[PBE0-D3(BJ)/SMD//B3LYP-D4] cleavage of the Si–Br bond in Si(SiH3)3–Br (a cluster model of halogen-etched silicon) by H3PO4 in aqueous solution, with 3 extra explicit water molecules and 1 M etchant, via an associative route (remark: this method missed its lab check; rough, as its top isn't a saddle): Gibbs energy barrier at 25 °C (largest rise from the reactants or any minimum reached first) = 54.2 kJ/mol, log10 of the Eyring rate per bond in s⁻¹ (25 °C, 1 mol/L of etchant) = 3.3
[PBE0-D3(BJ)/SMD//B3LYP-D4] the aqueous cleavage of the Si-C bond of Si(OSiH3)2(OH)-CH3 (a cluster model of a low-k organosilicate) by water, 3 further explicit waters, in pure water, associative path (remark: this method missed its lab check): Gibbs energy barrier at 25 °C (largest rise from the reactants or any minimum reached first) = 199.6 kJ/mol, log10 of the Eyring rate per bond in s⁻¹ (25 °C, in pure water) = -22.2
[r2SCAN-D4/SMD//B3LYP-D4] aqueous cleavage of the Ge-Si bond of GeH-Si at a corner of a ten-atom cage cut from silicon and capped with H, as on a (111) face, with Si elsewhere (a cluster model of SiGe) by F⁻, microsolvated by 3 additional H2O, c(etchant) = 1 mol/L, direct path without an adduct (remark: this method missed its lab check; ωB97M-V's barriers for Ge and SiGe are far above those from measured etch rates): Gibbs energy barrier at 25 °C (largest rise from the reactants or any minimum reached first) = 171.1 kJ/mol, log10 of the Eyring rate per bond in s⁻¹ (25 °C, 1 mol/L of etchant) = -17.2
[r2SCAN-D4/SMD//B3LYP-D4] breaking of the Si–O bond in the SiO2 model compound Si(OSiH3)(OH)2-OSiH3 by HF combined with H3PO4 under aqueous conditions, associative reaction path, 1 M etchant as a preformed complex, 3 added explicit waters (remark: this method missed its lab check): Gibbs energy barrier at 25 °C (largest rise from the reactants or any minimum reached first) = 53.4 kJ/mol, log10 of the Eyring rate per bond in s⁻¹ (25 °C, 1 mol/L of preassociated etchant) = 3.4
[r2SCAN-D4/SMD//B3LYP-D4] aqueous cleavage of the Si-N bond of Si(NH2)3-NHSiH3 (a cluster model of silicon nitride) by H2O2 (keeping its O-O bond), with 3 extra explicit water molecules and 1 M etchant, via an associative route (remark: this method missed its lab check; ωB97M-V's Si-N barriers are far below those from measured etch rates): Gibbs energy barrier at 25 °C (largest rise from the reactants or any minimum reached first) = 44.1 kJ/mol, log10 of the Eyring rate per bond in s⁻¹ (25 °C, 1 mol/L of etchant) = 5.1
[PBE0-D3(BJ)/SMD//B3LYP-D4] OH⁻ attack on a SiH(OH)2-GeH3 cluster representing SiGe with Si–Ge bond rupture in aqueous medium, with 3 extra explicit water molecules and 1 M etchant, via an associative route (remark: this method missed its lab check; ωB97M-V's barriers for Ge and SiGe are far above those from measured etch rates): Gibbs energy barrier at 25 °C (largest rise from the reactants or any minimum reached first) = 50.9 kJ/mol, log10 of the Eyring rate per bond in s⁻¹ (25 °C, 1 mol/L of etchant) = 3.9
[ωB97M-V/SMD//B3LYP-D4] aqueous Si-O scission with F⁻ as the etching species (SiF3-OSi(OSiH3)3 cluster for SiO2), second alternative to the lowest reaction path found, via an associative mechanism, 3 extra explicit waters, c(etchant) = 1 mol/L (remark: this method missed its lab check; rough, as a constrained structure stands in for a saddle): Gibbs energy barrier at 25 °C (largest rise from the reactants or any minimum reached first) = 43.3 kJ/mol
[ωB97M-V/C-PCM//B3LYP-D4] aqueous cleavage of the Si-Si bond of SiH2(OH)-SiH2BH3⁻ (a cluster model of boron-doped silicon) by water, in pure water, 3 extra waters treated explicitly, associative pathway other than the most favorable one found (remark: this method missed its lab check): Gibbs energy barrier at 25 °C (largest rise from the reactants or any minimum reached first) = 185.1 kJ/mol
[ωB97M-V/SMD//B3LYP-D4] the aqueous cleavage of the Si-O bond of Si(OSiH3)F2-OSiH3 (a cluster model of SiO2) by two HF, 3 further explicit waters, etchant at 1 mol/L, its parts already together, an alternative to the lowest path found, associative path (remark: this method missed its lab check): Gibbs energy barrier at 25 °C (largest rise from the reactants or any minimum reached first) = 48.7 kJ/mol
[LC-ωPBE-D3(BJ)/SMD//B3LYP-D4] the aqueous cleavage of the In-N bond of InCl2(H2O)-NH2 (a cluster model of InN) by water, 3 further explicit waters, in pure water, hydrolysis (remark: this method missed its lab check; the metal has fewer neighbors than in many solids, so may react far more easily than its film; the metal may hold too few waters; ωB97M-V's barriers on metals are below measured ones): Gibbs energy barrier at 25 °C (largest rise from the reactants or any minimum reached first) = 55.7 kJ/mol, log10 of the Eyring rate per bond in s⁻¹ (25 °C, in pure water) = 3.0
[PBE0-D3(BJ)/SMD//B3LYP-D4] the aqueous cleavage of the Si-O bond of Si(OSiH3)2F-OSiH3 (a cluster model of SiO2) by H2PO4⁻, 3 further explicit waters, etchant at 1 mol/L, associative path (remark: this method missed its lab check): Gibbs energy barrier at 25 °C (largest rise from the reactants or any minimum reached first) = 40.9 kJ/mol, log10 of the Eyring rate per bond in s⁻¹ (25 °C, 1 mol/L of etchant) = 5.6
[LC-ωPBE-D3(BJ)/SMD//B3LYP-D4] the aqueous cleavage of the Si-H bond of Si-H on the dimer of a nine-atom cage cut from Si(100) and capped with H (a cluster model of silicon) by F⁻, 3 further explicit waters, etchant at 1 mol/L, associative path (remark: this method missed its lab check; B3LYP-D4 and ωB97M-V disagree, so the saddle may be misplaced; a lower path may exist): Gibbs energy barrier at 25 °C (largest rise from the reactants or any minimum reached first) = 166.4 kJ/mol, log10 of the Eyring rate per bond in s⁻¹ (25 °C, 1 mol/L of etchant) = -16.4
[PBE0-D3(BJ)/SMD//B3LYP-D4] aqueous cleavage of the Si-As bond of SiH2(OH)-AsH2 (a cluster model of arsenic-doped silicon) by HF2⁻, with 3 extra explicit water molecules and 1 M etchant, via an associative route (remark: this method missed its lab check): Gibbs energy barrier at 25 °C (largest rise from the reactants or any minimum reached first) = 47.3 kJ/mol, log10 of the Eyring rate per bond in s⁻¹ (25 °C, 1 mol/L of etchant) = 4.5
[PBE0-D3(BJ)/SMD//B3LYP-D4] aqueous cleavage of the Si-O bond of Si(CH3)2-O in the ring Si(CH3)2O(SiH2O)2 (a cluster model of a low-k organosilicate) by F⁻, with 3 extra explicit water molecules and 1 M etchant, via an associative route (remark: this method missed its lab check): Gibbs energy barrier at 25 °C (largest rise from the reactants or any minimum reached first) = 71.1 kJ/mol, log10 of the Eyring rate per bond in s⁻¹ (25 °C, 1 mol/L of etchant) = 0.3
[r2SCAN-D4/SMD//B3LYP-D4] aqueous cleavage of the Si-O bond of Si(OSiH3)2(SiH3)-OSiH3 (a cluster model of silicon's native oxide) by water (helped by H3PO4), microsolvated by 3 additional H2O, c(etchant) = 1 mol/L, direct path without an adduct (remark: this method missed its lab check): Gibbs energy barrier at 25 °C (largest rise from the reactants or any minimum reached first) = 91.2 kJ/mol, log10 of the Eyring rate per bond in s⁻¹ (25 °C, 1 mol/L of etchant) = -3.2
[r2SCAN-D4/SMD//B3LYP-D4] aqueous acid attack by H3O⁺ on cluster-modeled InAs (In(OH)2(H2O)-AsH2) with hydrolytic In-As bond rupture, hydrolysis reaction, 3 additional explicit waters, etchant concentration 1 mol/L (remark: this method missed its lab check; the metal has fewer neighbors than in many solids, so may react far more easily than its film; the metal may hold too few waters; ωB97M-V's barriers on metals are below measured ones): Gibbs energy barrier at 25 °C (largest rise from the reactants or any minimum reached first) = 92.3 kJ/mol, log10 of the Eyring rate per bond in s⁻¹ (25 °C, 1 mol/L of etchant) = -3.4
[DLPNO-CCSD(T)/CBS//B3LYP-D4 plus ωB97M-V/SMD solvation] OH⁻ attack on a SiH3-GeH3 cluster representing SiGe with Si–Ge bond rupture in aqueous medium, with 3 extra explicit water molecules and 1 M etchant, via an associative route (remark: this method missed its lab check; ωB97M-V's barriers for Ge and SiGe are far above those from measured etch rates): Gibbs energy barrier at 25 °C (largest rise from the reactants or any minimum reached first) = 58.2 kJ/mol, log10 of the Eyring rate per bond in s⁻¹ (25 °C, 1 mol/L of etchant) = 2.6
[ωB97M-V/C-PCM//B3LYP-D4] aqueous cleavage of the Si-Si bond of Si(BH3⁻)(SiH3)(OH)-SiH3 (a cluster model of silicon with boron) by HF2⁻, microsolvated by 3 additional H2O, c(etchant) = 1 mol/L, direct path without an adduct (remark: this method missed its lab check; continuum solvation is poor at so high a charge): Gibbs energy barrier at 25 °C (largest rise from the reactants or any minimum reached first) = 87.8 kJ/mol, log10 of the Eyring rate per bond in s⁻¹ (25 °C, 1 mol/L of etchant) = -2.6
[LC-ωPBE-D3(BJ)/SMD//B3LYP-D4] the aqueous cleavage of the Si-O bond of Si(OH)2F-OSi(OH)3 (a cluster model of SiO2) by water (helped by NH3), 3 further explicit waters, etchant at 1 mol/L, associative path (remark: this method missed its lab check): Gibbs energy barrier at 25 °C (largest rise from the reactants or any minimum reached first) = 46.1 kJ/mol, log10 of the Eyring rate per bond in s⁻¹ (25 °C, 1 mol/L of etchant) = 4.7
[ωB97M-V/SMD//B3LYP-D4] aqueous Ge-Si scission with F⁻ as the etching species (Ge(OH)2F-SiH3 cluster for SiGe), 3 additional explicit water molecules, 1 M etchant, associative pathway, not the lowest path found (remark: this method missed its lab check; ωB97M-V's barriers for Ge and SiGe are far above those from measured etch rates): Gibbs energy barrier at 25 °C (largest rise from the reactants or any minimum reached first) = 160.6 kJ/mol
[ωB97M-V/SMD//B3LYP-D4] the aqueous cleavage of the Si-O bond of Si(OH)3-OSiH3 (a cluster model of SiO2) by NH2O⁻, 3 further explicit waters, etchant at 1 mol/L, associative path (remark: this method missed its lab check): Gibbs energy barrier at 25 °C (largest rise from the reactants or any minimum reached first) = 56.0 kJ/mol, log10 of the Eyring rate per bond in s⁻¹ (25 °C, 1 mol/L of etchant) = 3.0, log10 of the second-order Eyring rate constant per bond in L mol⁻¹ s⁻¹ (25 °C, dilute limit) = 8.5
[LC-ωPBE-D3(BJ)/SMD//B3LYP-D4] aqueous acid attack by H3O⁺ on cluster-modeled ZrO2 (Zr(OH)2F-OZr(OH)3) with hydrolytic Zr-O bond rupture, hydrolysis reaction, 3 additional explicit waters, etchant concentration 1 mol/L (remark: this method missed its lab check; the metal has fewer neighbors than in many solids, so may react far more easily than its film; the metal may hold too few waters; ωB97M-V's barriers on metals are below measured ones; forms with a further bridge, which can be much lower, were left out): Gibbs energy barrier at 25 °C (largest rise from the reactants or any minimum reached first) = 58.7 kJ/mol, log10 of the Eyring rate per bond in s⁻¹ (25 °C, 1 mol/L of etchant) = 2.5
[LC-ωPBE-D3(BJ)/SMD//B3LYP-D4] HF2⁻ attack on a Ge(SiH3)(OH)2-SiH3 cluster representing SiGe with Ge–Si bond rupture in aqueous medium, 2 additional explicit water molecules, 1 M etchant, associative pathway, not the lowest path found (remark: this method missed its lab check; ωB97M-V's barriers for Ge and SiGe are far above those from measured etch rates): Gibbs energy barrier at 25 °C (largest rise from the reactants or any minimum reached first) = 147.0 kJ/mol
[ωB97M-V/SMD//B3LYP-D4] wet-etch step in which aqueous HF2⁻ and NH4⁺ together break the Ta-O bond of the Ta2O5 model TaO(OH)2-OTaO(OH)2, extra explicit H2O: 3, etchant: 1 mol/L, preassociated, pathway: metal binds incoming ligand first (remark: this method missed its lab check; rough, as its top isn't a saddle; the metal has fewer neighbors than in many solids, so may react far more easily than its film; the metal may hold too few waters; ωB97M-V's barriers on metals are below measured ones; forms with a further bridge, which can be much lower, were left out): Gibbs energy barrier at 25 °C (largest rise from the reactants or any minimum reached first) = 69.3 kJ/mol, log10 of the Eyring rate per bond in s⁻¹ (25 °C, 1 mol/L of preassociated etchant) = 0.7
[ωB97M-V/C-PCM//B3LYP-D4] solution-phase oxidation by HO2⁻ of the Si–Ge linkage in Si(GeH3)(OH)2–GeH3 (a cluster mimicking SiGe, with water as solvent), stepwise oxidative pathway, 1 M etchant, 3 added explicit waters (remark: this method missed its lab check; ωB97M-V's barriers for Ge and SiGe are far above those from measured etch rates): Gibbs energy barrier at 25 °C (largest rise from the reactants or any minimum reached first) = 37.6 kJ/mol, log10 of the Eyring rate per bond in s⁻¹ (25 °C, 1 mol/L of etchant) = 6.2
[ωB97M-V/SMD//B3LYP-D4] the aqueous cleavage of the Si-N bond of Si(OH)3-N(SiH3)2 (a cluster model of silicon nitride) by HCl, 3 further explicit waters, etchant at 1 mol/L, its parts already together, direct path with no adduct (remark: this method missed its lab check; ωB97M-V's Si-N barriers are far below those from measured etch rates): Gibbs energy barrier at 25 °C (largest rise from the reactants or any minimum reached first) = 55.0 kJ/mol, log10 of the Eyring rate per bond in s⁻¹ (25 °C, 1 mol/L of preassociated etchant) = 3.2
[ωB97M-V/C-PCM//B3LYP-D4] breaking of the germanium-germanium bond in Ge(GeH3)F2-GeH3 (a molecular model of germanium) by liquid water, in pure water, 3 extra waters treated explicitly, associative pathway other than the most favorable one found (remark: this method missed its lab check; ωB97M-V's barriers for Ge and SiGe are far above those from measured etch rates): Gibbs energy barrier at 25 °C (largest rise from the reactants or any minimum reached first) = 162.0 kJ/mol
[PBE0-D3(BJ)/SMD//B3LYP-D4] Ge–H cleavage of Ge(GeH3)2(OH)-H by OH⁻ (germanium cluster model, aqueous), with 3 extra explicit water molecules and 1 M etchant, via an associative route (remark: this method missed its lab check; rough, as its top isn't a saddle; ωB97M-V's barriers for Ge and SiGe are far above those from measured etch rates): Gibbs energy barrier at 25 °C (largest rise from the reactants or any minimum reached first) = 100.0 kJ/mol, log10 of the Eyring rate per bond in s⁻¹ (25 °C, 1 mol/L of etchant) = -4.7
[ωB97M-V/C-PCM//B3LYP-D4] aqueous cleavage of the Si-C bond of Si(OH)3-C2H5 (a cluster model of a low-k film, as made or after a plasma) by water, extra explicit H2O: 3, medium: pure water, mechanism: direct with no adduct, not the lowest path found (remark: this method missed its lab check): Gibbs energy barrier at 25 °C (largest rise from the reactants or any minimum reached first) = 211.7 kJ/mol
[PBE0-D3(BJ)/SMD//B3LYP-D4] the aqueous cleavage of the Si-Br bond of SiH2(SiH3)-Br (a cluster model of silicon after a halogen's etch) by acid hydrolysis with H3O⁺, 3 further explicit waters, etchant at 1 mol/L, associative path (remark: this method missed its lab check; rough, as its top isn't a saddle; probably too high, as the hydronium must stay beside the bond): Gibbs energy barrier at 25 °C (largest rise from the reactants or any minimum reached first) = 54.8 kJ/mol, log10 of the Eyring rate per bond in s⁻¹ (25 °C, 1 mol/L of etchant) = 3.2
[PBE0-D3(BJ)/SMD//B3LYP-D4] Al-O cleavage by HF(aq) in a model of Al silicate (cluster: [Al(OH)3-OSi(OH)3]⁻), 3 extra explicit H2O, [etchant] = 1 M, incoming ligand coordinates to the metal first (remark: this method missed its lab check; the metal has fewer neighbors than in many solids, so may react far more easily than its film; the metal may hold too few waters; ωB97M-V's barriers on metals are below measured ones; forms with a further bridge, which can be much lower, were left out): Gibbs energy barrier at 25 °C (largest rise from the reactants or any minimum reached first) = 64.8 kJ/mol, log10 of the Eyring rate per bond in s⁻¹ (25 °C, 1 mol/L of etchant) = 1.4
[ωB97M-V/C-PCM//B3LYP-D4] P–O scission in PH(O)(OCH2CH3)-OCH2CH3 by OH⁻(aq), with 3 extra explicit water molecules and 1 M etchant, via an associative route (remark: this method missed its lab check): Gibbs energy barrier at 25 °C (largest rise from the reactants or any minimum reached first) = 66.1 kJ/mol, log10 of the Eyring rate per bond in s⁻¹ (25 °C, 1 mol/L of etchant) = 1.2